First-principles data

We ran r2SCAN on La2Ti4CoIr3 (Amm2) and found that its average bond length from Co to its 5 closest atoms is 2.478 angstrom.